## orthorhombic Zr5Si3 (space group Fmmm, #69), point defect Al_Si (9-fold site), site fraction 1/12
DFT-HSE06 results
average DOS within approximately ±0.4 eV of the Fermi level: 0.702 states/eV per atom

## tetragonal BaLaCuO4 (space group I4mm, #107), point defect V_Cu[0], 35-atom host supercell
DFT-HSE06 results
average DOS within approximately ±0.4 eV of the Fermi level: 0.165 states/eV per atom